HSE06 run on MgCd2Zn2O5 (space group C2, No. 5) finished: theoretical E_gap = 1.78 eV